DFT results

gas-phase dissociation Ru(Me-amd) → Ru + Me-amd, Me-amd: N,N'-dimethylacetamidinato by CCSD(T)//ωB97X-D3(BJ) (remark: not checked against measurements; a ground state's spin is unsure; an atom's spin-orbit lowering may be too small) -> 0 K bond dissociation energy 2.90 eV
F atom loss from gaseous BaF$_{2}$ to form BaF by ωB97M-V//ωB97X-D3(BJ) (remark: not checked against measurements) -> 0 K bond dissociation energy 6.11 eV
reaction TiCl$_{3}$(OAc)(g) → TiCl$_{3}$(g) + OAc(g) by ωB97M-V//ωB97X-D3(BJ) (remark: not checked against measurements) -> 0 K bond dissociation energy 3.90 eV
Br atom loss from gaseous RhBr(CO) to form Rh(CO) by r2SCAN-D4//ωB97X-D3(BJ) (remark: not checked against measurements) -> 0 K bond dissociation energy 3.02 eV
the gas-phase dissociation PbMe4 → PbMe3 + CH3 by B2GP-PLYP-D3(BJ)//ωB97X-D3(BJ) (remark: not checked against measurements) -> 0 K bond dissociation energy 2.38 eV
gas-phase dissociation Zr(NCO)(OMe)3 → Zr(OMe)3 + NCO by r2SCAN-D4//ωB97X-D3(BJ) (remark: not checked against measurements) -> 0 K bond dissociation energy 5.10 eV
the gas-phase dissociation W(tBu)Cl5 → W(tBu)Cl4 + Cl by ωB97M-V//ωB97X-D3(BJ) (remark: not checked against measurements) -> 0 K bond dissociation energy 1.70 eV
the gas-phase dissociation Ag(Me-amd) → Ag + Me-amd, Me-amd: N,N'-dimethylacetamidinato by ωB97M-V//ωB97X-D3(BJ) (remark: not checked against measurements) -> 0 K bond dissociation energy 2.02 eV